Relaxed structures from a DFT study of Ti on Si's site at the Si core of the 30° Shockley partial in SiC (F-43m)

They can include metastable forms and reference structures, such as a clean host or a free molecule. Learned potentials proposed many of the starting structures, and made any amorphous part.

The defect in the dipole's cell (C288Si287Ti, charge +2), relaxed in r2SCAN:
576
Lattice="16.4965 -15.1155 0.7512 15.6266 15.1155 -0.6638 0 0 12.3218" pbc="T T T"
C 9.606 7.228 -0.273
Si 20.334 5.352 -0.161
C 20.32 7.226 -0.172
Si 11.401 7.851 -0.194
Si 22.09 7.86 -0.231
C 11.417 9.755 -0.179
Si 13.271 2.825 -0.088
Si 18.609 2.833 -0.069
C 13.222 4.711 -0.141
C 18.571 4.714 -0.119
Si 15.001 5.337 -0.12
C 14.985 7.224 -0.135
Si 16.765 7.85 -0.13
C 16.77 9.736 -0.11
Si 13.218 10.367 -0.119
Si 18.548 10.362 -0.128
C 18.569 12.246 -0.079
C 13.26 12.265 -0.057
Si 11.668 0.299 0.043
Si 16.936 0.312 0.04
C 16.852 2.197 -0.047
Si 15.069 12.895 -0.033
C 9.975 -0.364 0.115
Si 9.989 -2.252 0.227
Si 20.634 -2.194 0.197
C 22.517 -5.338 0.323
C 24.316 -2.768 0.346
C 6.463 -5.395 0.449
Si 8.253 -4.815 0.362
Si 24.31 -4.701 0.392
C 8.273 -2.996 0.357
Si 4.708 -2.235 0.542
Si 26.147 -2.189 0.614
C 4.737 -0.339 0.652
Si 3.053 0.318 0.735
C 31.677 -0.322 0.826
C 26.345 -0.285 0.859
Si 29.934 0.324 0.864
C 3.239 2.209 0.906
Si 5.062 2.818 0.97
Si 26.531 2.904 1.121
C 5.099 4.711 1.056
C 26.549 4.767 1.162
Si 6.905 5.313 1.19
Si 8.706 7.863 1.242
C 7.369 -0.503 1.255
C 8.786 2.143 1.316
C 24.758 2.346 1.274
C 10.525 4.701 1.329
Si 22.987 5.394 1.288
C 22.983 7.253 1.293
Si 10.566 2.807 1.385
Si 21.248 2.856 1.422
C 15.902 4.711 1.43
C 21.232 4.731 1.373
Si 12.312 5.333 1.381
Si 17.673 5.341 1.421
C 12.302 7.227 1.36
C 17.656 7.223 1.407
Si 14.091 7.85 1.4
Si 19.43 7.852 1.379
C 14.104 9.743 1.421
C 19.43 9.73 1.395
Si 15.893 10.367 1.439
C 14.181 2.195 1.477
C 19.507 2.204 1.479
Si 15.948 2.826 1.48
C 15.933 12.259 1.495
Si 17.723 12.893 1.487
C 12.526 -0.326 1.621
C 17.84 -0.32 1.594
C 23.124 -0.307 1.6
Si 9.002 0.267 1.57
Si 14.28 0.309 1.587
Si 19.585 0.32 1.574
C 14.402 -12.901 1.678
Si 16.195 -12.269 1.66
C 16.232 -10.381 1.724
Si 18.022 -9.755 1.738
Si 16.219 -4.72 1.739
C 16.172 -2.835 1.692
Si 12.609 -2.21 1.706
Si 17.937 -2.205 1.691
Si 12.698 -9.729 1.77
C 12.691 -7.855 1.792
C 18.032 -7.865 1.763
Si 14.467 -7.228 1.762
Si 19.82 -7.243 1.801
C 14.446 -5.347 1.751
C 19.81 -5.349 1.785
Si 10.888 -4.733 1.813
Si 21.595 -4.723 1.836
C 10.855 -2.854 1.779
C 21.559 -2.826 1.779
Si 7.36 -2.304 1.837
Si 23.34 -2.181 1.817
C 23.414 -7.89 1.92
Si 9.135 -7.244 1.892
C 9.125 -5.381 1.905
C 25.215 -5.334 1.966
Si 5.575 -4.763 2.004
C 5.59 -2.894 2.032
Ti 24.89 0.497 1.964
Si 27.018 -4.73 2.1
Si 5.8 0.272 2.109
C 27.049 -2.817 2.166
Si 28.88 -2.229 2.243
C 2.191 -0.327 2.265
Si 0.451 0.317 2.309
C 29.033 -0.33 2.396
Si 27.355 0.361 2.477
C 5.99 2.152 2.501
C 27.384 2.236 2.638
Si 25.661 5.391 2.725
Si 7.818 2.741 2.78
Si 23.847 2.957 2.835
C 7.813 4.662 2.766
C 23.874 4.798 2.816
Si 9.607 5.316 2.842
C 9.607 7.227 2.808
Si 22.091 7.872 2.85
C 13.219 4.708 2.94
Si 20.335 5.355 2.921
C 14.986 7.225 2.945
C 20.322 7.231 2.909
Si 11.401 7.852 2.886
C 11.417 9.756 2.899
C 11.483 2.183 2.969
C 16.854 2.197 3.035
C 22.139 2.225 2.962
Si 13.265 2.819 2.995
Si 18.61 2.834 3.014
C 18.572 4.715 2.963
Si 15 5.336 2.961
Si 16.767 7.852 2.951
C 16.776 9.741 2.97
Si 13.218 10.366 2.961
Si 18.558 10.367 2.952
C 13.26 12.262 3.023
C 18.599 12.258 3
Si 15.064 12.894 3.048
C 15.192 -0.322 3.135
C 20.462 -0.314 3.139
Si 11.585 0.301 3.135
Si 16.941 0.311 3.121
Si 22.182 0.335 3.091
C 17.062 -12.904 3.189
Si 18.862 -12.275 3.205
Si 13.549 -12.249 3.239
C 13.511 -2.841 3.246
Si 15.27 -2.207 3.22
C 9.792 -0.344 3.215
C 13.569 -10.371 3.295
C 18.906 -10.385 3.279
Si 20.703 -9.767 3.337
Si 15.354 -9.744 3.274
C 15.354 -7.86 3.298
Si 11.803 -7.231 3.345
Si 17.136 -7.235 3.3
C 11.785 -5.358 3.338
C 17.118 -5.349 3.289
Si 13.552 -4.722 3.292
Si 18.897 -4.725 3.308
C 18.848 -2.837 3.256
Si 9.945 -2.219 3.312
Si 20.615 -2.203 3.276
C 10.031 -7.867 3.405
C 20.719 -7.87 3.355
Si 22.513 -7.25 3.433
C 22.515 -5.339 3.404
Si 8.218 -4.734 3.449
C 8.18 -2.819 3.449
C 24.309 -2.77 3.424
C 6.455 -5.374 3.53
Si 24.307 -4.701 3.472
Si 4.769 -2.244 3.618
Si 26.134 -2.198 3.698
C 4.947 -0.351 3.709
Si 3.15 0.302 3.798
C 26.23 -0.266 3.916
C 31.664 -0.324 3.909
Si 29.937 0.327 3.961
C 3.262 2.197 3.98
Si 5.076 2.807 4.043
C 5.105 4.707 4.129
Si 26.53 2.911 4.212
C 26.544 4.769 4.244
C 24.75 2.341 4.327
Si 6.907 5.313 4.266
Si 8.707 7.865 4.322
C 8.752 2.125 4.416
C 10.518 4.692 4.412
Si 22.983 5.403 4.375
C 12.3 7.225 4.44
C 22.982 7.26 4.373
Si 10.552 2.794 4.473
Si 21.25 2.855 4.506
C 15.903 4.71 4.511
C 21.231 4.732 4.456
Si 12.309 5.328 4.462
Si 17.674 5.341 4.502
C 17.656 7.223 4.488
Si 14.09 7.849 4.481
Si 19.429 7.851 4.461
C 14.103 9.742 4.501
C 19.427 9.728 4.479
Si 15.893 10.367 4.518
C 23.071 -0.314 4.618
C 14.183 2.195 4.556
C 19.507 2.204 4.566
Si 15.949 2.826 4.561
C 15.933 12.26 4.571
Si 17.725 12.894 4.559
Si 16.192 -12.265 4.741
C 12.534 -0.328 4.67
C 17.836 -0.321 4.686
Si 14.283 0.309 4.651
Si 19.577 0.321 4.666
Si 24.699 0.534 4.744
C 14.4 -12.898 4.757
C 16.231 -10.379 4.804
Si 18.02 -9.751 4.819
C 18.031 -7.863 4.844
Si 14.467 -7.228 4.844
C 14.445 -5.347 4.835
Si 16.218 -4.721 4.822
C 10.857 -2.858 4.834
C 16.17 -2.836 4.776
Si 12.61 -2.212 4.774
Si 17.935 -2.207 4.776
Si 8.931 0.26 4.822
Si 12.695 -9.729 4.854
C 12.69 -7.855 4.875
Si 19.819 -7.242 4.882
C 19.808 -5.349 4.865
Si 10.889 -4.735 4.88
Si 21.592 -4.722 4.916
C 21.552 -2.827 4.856
Si 23.324 -2.176 4.886
C 23.416 -7.889 4.999
Si 9.136 -7.244 4.953
C 9.126 -5.383 4.951
C 25.217 -5.331 5.045
Si 5.573 -4.769 5.097
C 5.577 -2.903 5.145
Si 7.338 -2.297 5.099
Si 27.021 -4.728 5.178
C 27.056 -2.815 5.24
Si 28.882 -2.217 5.32
C 2.202 -0.324 5.312
Si 0.456 0.317 5.369
Si 5.723 0.289 5.362
C 29.011 -0.317 5.459
Si 27.297 0.354 5.557
C 5.957 2.176 5.6
C 7.342 -0.491 5.679
C 27.377 2.235 5.713
C 7.808 4.67 5.848
Si 25.66 5.403 5.808
Si 7.799 2.756 5.87
Si 23.877 2.96 5.918
C 23.878 4.803 5.896
Si 9.605 5.318 5.923
C 9.607 7.229 5.887
Si 22.09 7.861 5.935
C 11.5 2.185 6.047
C 22.162 2.227 6.042
C 13.222 4.711 6.019
C 18.572 4.714 6.045
Si 15.001 5.337 6.041
Si 20.334 5.353 6.003
C 14.985 7.225 6.026
C 20.321 7.227 5.991
Si 11.402 7.853 5.965
Si 16.765 7.851 6.031
C 11.418 9.757 5.978
Si 13.218 10.371 6.041
Si 18.548 10.362 6.033
C 16.853 2.197 6.118
Si 13.271 2.825 6.073
Si 18.61 2.833 6.098
C 16.77 9.737 6.051
C 18.569 12.246 6.082
C 13.26 12.269 6.104
Si 15.068 12.897 6.128
C 15.177 -0.32 6.22
C 20.488 -0.312 6.23
Si 11.668 0.3 6.204
Si 16.934 0.312 6.209
Si 22.209 0.339 6.166
C 17.065 -12.904 6.264
Si 13.54 -12.254 6.319
Si 18.866 -12.276 6.28
C 13.502 -2.835 6.328
C 18.855 -2.834 6.338
Si 15.265 -2.205 6.303
C 9.976 -0.364 6.276
C 13.569 -10.373 6.375
C 18.908 -10.385 6.354
Si 20.706 -9.77 6.413
Si 15.353 -9.745 6.355
C 15.356 -7.86 6.379
C 20.723 -7.869 6.434
Si 11.801 -7.224 6.426
Si 17.138 -7.234 6.381
C 11.778 -5.349 6.42
C 17.121 -5.347 6.37
Si 13.548 -4.718 6.374
Si 18.9 -4.723 6.389
Si 9.989 -2.252 6.388
Si 20.624 -2.202 6.359
C 10.025 -7.848 6.486
Si 22.517 -7.248 6.513
C 22.521 -5.333 6.482
Si 8.253 -4.814 6.524
C 8.274 -2.996 6.518
C 24.328 -2.749 6.498
C 6.464 -5.394 6.612
Si 24.315 -4.689 6.55
Si 4.707 -2.235 6.703
Si 26.176 -2.193 6.79
C 4.737 -0.339 6.813
Si 3.052 0.318 6.896
C 31.674 -0.32 6.986
Si 29.927 0.323 7.038
C 26.427 -0.313 7.088
Si 24.782 0.529 7.084
C 3.238 2.209 7.067
Si 5.061 2.818 7.131
C 5.099 4.712 7.217
Si 26.545 2.918 7.292
C 26.554 4.776 7.321
C 7.369 -0.503 7.416
C 24.787 2.346 7.428
Si 6.905 5.314 7.35
Si 8.707 7.865 7.402
C 8.786 2.144 7.477
Si 10.565 2.808 7.546
C 10.525 4.701 7.489
C 21.236 4.732 7.537
Si 12.312 5.333 7.541
Si 22.991 5.394 7.461
C 12.302 7.228 7.52
C 22.985 7.254 7.461
Si 19.43 7.853 7.541
C 14.181 2.196 7.639
C 19.517 2.205 7.645
Si 15.948 2.827 7.644
Si 21.261 2.856 7.584
C 15.902 4.711 7.592
Si 17.673 5.342 7.583
C 17.656 7.224 7.568
Si 14.091 7.851 7.561
C 14.103 9.744 7.581
C 19.429 9.731 7.556
Si 15.892 10.369 7.599
Si 17.722 12.894 7.648
C 23.213 -0.271 7.731
Si 9.002 0.268 7.731
Si 19.596 0.323 7.75
C 15.931 12.26 7.656
C 14.401 -12.9 7.836
Si 16.193 -12.268 7.82
C 12.527 -0.325 7.784
C 17.849 -0.318 7.768
Si 14.28 0.31 7.751
C 16.232 -10.38 7.884
Si 18.022 -9.753 7.899
Si 12.7 -9.725 7.932
C 18.034 -7.862 7.924
Si 14.469 -7.226 7.923
C 14.448 -5.345 7.913
C 19.816 -5.343 7.945
Si 16.221 -4.718 7.901
C 10.856 -2.853 7.94
C 16.175 -2.833 7.855
C 21.577 -2.811 7.935
Si 12.61 -2.209 7.869
Si 17.942 -2.204 7.857
C 12.694 -7.852 7.953
Si 19.822 -7.239 7.962
Si 10.888 -4.732 7.975
Si 21.603 -4.712 7.995
Si 7.359 -2.304 7.998
Si 23.362 -2.158 7.969
C 23.415 -7.888 8.081
Si 9.136 -7.243 8.056
C 9.125 -5.38 8.067
C 25.217 -5.331 8.125
Si 5.575 -4.763 8.167
C 5.589 -2.894 8.193
Si 27.024 -4.737 8.264
C 27.064 -2.838 8.333
Si 5.799 0.272 8.27
Si 28.886 -2.216 8.408
C 2.19 -0.326 8.426
Si 0.448 0.317 8.471
C 29.027 -0.317 8.565
Si 27.304 0.347 8.623
C 5.99 2.152 8.662
C 27.391 2.234 8.793
Si 7.818 2.741 8.94
C 7.813 4.662 8.927
Si 25.666 5.39 8.886
Si 23.893 2.92 8.978
C 23.89 4.772 8.98
Si 9.606 5.316 9.002
C 9.607 7.227 8.968
Si 11.402 7.849 9.048
Si 22.092 7.87 9.014
C 11.483 2.183 9.129
C 22.17 2.234 9.124
C 13.218 4.709 9.1
C 18.574 4.716 9.124
Si 14.999 5.337 9.122
Si 20.337 5.355 9.083
C 14.985 7.226 9.106
C 20.323 7.231 9.071
Si 16.766 7.853 9.111
C 11.419 9.75 9.063
C 16.775 9.741 9.13
Si 13.217 10.367 9.123
Si 18.557 10.368 9.113
Si 22.266 0.365 9.23
C 16.858 2.199 9.197
Si 13.264 2.82 9.156
Si 18.614 2.835 9.176
C 13.26 12.262 9.188
C 18.599 12.259 9.16
Si 15.063 12.896 9.21
C 17.061 -12.903 9.35
C 15.196 -0.32 9.299
C 20.535 -0.306 9.307
Si 11.584 0.302 9.296
Si 16.947 0.314 9.288
Si 13.545 -12.254 9.4
Si 18.861 -12.275 9.365
C 18.906 -10.384 9.44
Si 15.355 -9.743 9.435
C 17.124 -5.344 9.45
C 13.513 -2.839 9.408
C 18.866 -2.828 9.418
Si 15.273 -2.204 9.382
Si 20.64 -2.197 9.438
C 9.791 -0.344 9.376
C 13.572 -10.371 9.456
Si 20.704 -9.766 9.497
C 15.357 -7.858 9.459
C 20.721 -7.867 9.516
Si 11.805 -7.231 9.506
Si 17.14 -7.232 9.461
C 11.787 -5.357 9.499
Si 13.554 -4.72 9.454
Si 18.905 -4.719 9.469
Si 9.944 -2.219 9.473
C 10.033 -7.868 9.567
Si 22.515 -7.247 9.593
C 22.52 -5.334 9.563
Si 8.218 -4.734 9.611
Si 24.312 -4.696 9.631
C 8.18 -2.819 9.61
C 24.323 -2.761 9.584
C 6.455 -5.375 9.693
Si 4.768 -2.244 9.779
Si 26.156 -2.208 9.857
C 4.947 -0.351 9.869
Si 3.149 0.303 9.958
C 26.326 -0.302 10.109
C 31.664 -0.323 10.073
Si 29.931 0.325 10.115
C 3.261 2.197 10.141
Si 5.076 2.807 10.204
C 5.104 4.707 10.29
Si 26.557 2.909 10.363
C 26.55 4.766 10.405
Si 6.907 5.313 10.427
Si 24.78 0.514 10.52
C 24.786 2.307 10.515
Si 22.992 5.387 10.533
C 22.985 7.249 10.534
Si 8.707 7.864 10.482
C 8.752 2.125 10.577
Si 10.552 2.794 10.634
C 10.517 4.692 10.572
C 21.235 4.731 10.615
Si 12.309 5.328 10.623
C 12.3 7.223 10.602
C 17.655 7.223 10.648
Si 14.09 7.848 10.642
Si 19.428 7.851 10.621
C 19.427 9.728 10.64
C 14.182 2.195 10.716
C 19.518 2.205 10.723
Si 15.949 2.827 10.72
Si 21.261 2.857 10.665
C 15.902 4.711 10.671
Si 17.673 5.342 10.662
C 14.103 9.741 10.662
Si 15.893 10.367 10.679
C 15.934 12.259 10.733
Si 17.725 12.895 10.721
C 12.533 -0.328 10.83
C 17.858 -0.316 10.844
C 23.206 -0.284 10.849
Si 14.282 0.31 10.811
Si 19.611 0.324 10.827
C 14.402 -12.898 10.92
Si 16.191 -12.265 10.902
C 16.177 -2.832 10.936
Si 12.609 -2.212 10.935
Si 17.945 -2.202 10.936
C 16.232 -10.378 10.966
Si 12.7 -9.728 11.013
Si 18.021 -9.75 10.98
C 12.693 -7.854 11.036
C 18.033 -7.86 11.005
Si 14.469 -7.227 11.005
Si 19.822 -7.238 11.043
C 14.448 -5.345 10.995
C 19.815 -5.342 11.027
Si 10.889 -4.736 11.041
Si 16.222 -4.717 10.982
C 10.856 -2.858 10.995
C 21.576 -2.814 11.019
Si 8.93 0.26 10.983
Si 9.136 -7.248 11.115
C 9.126 -5.385 11.112
Si 21.601 -4.715 11.077
Si 23.361 -2.181 11.063
C 23.415 -7.889 11.16
C 25.216 -5.334 11.207
Si 5.572 -4.768 11.258
Si 27.02 -4.734 11.342
C 5.577 -2.902 11.306
Si 7.337 -2.297 11.259
C 27.054 -2.827 11.406
Si 28.879 -2.218 11.484
C 2.203 -0.325 11.474
Si 0.457 0.316 11.528
Si 5.723 0.289 11.523
C 29.011 -0.316 11.627
Si 27.291 0.359 11.713
C 7.342 -0.491 11.84
C 5.957 2.176 11.76
C 27.388 2.237 11.875
Si 7.799 2.756 12.031
C 7.808 4.67 12.009
Si 25.66 5.394 11.968
Si 23.876 2.914 12.086
C 23.885 4.773 12.053
Si 9.604 5.317 12.084
C 11.5 2.185 12.208
C 22.157 2.231 12.206
C 17.065 -12.904 12.425
Si 18.866 -12.276 12.441
C 15.177 -0.32 12.376
C 20.527 -0.304 12.386
Si 22.27 0.364 12.359
Si 13.546 -12.252 12.481
C 13.572 -10.372 12.537
C 18.908 -10.385 12.515
Si 15.355 -9.743 12.516
C 15.357 -7.859 12.54
Si 17.139 -7.233 12.542
C 17.124 -5.345 12.53
Si 13.548 -4.718 12.534
Si 18.903 -4.72 12.549
C 13.502 -2.836 12.488
C 18.862 -2.829 12.498
Si 15.265 -2.204 12.461
Si 20.706 -9.771 12.574
C 10.024 -7.855 12.647
C 20.721 -7.871 12.595
Si 11.8 -7.227 12.587
C 11.777 -5.351 12.58
Si 22.515 -7.251 12.674
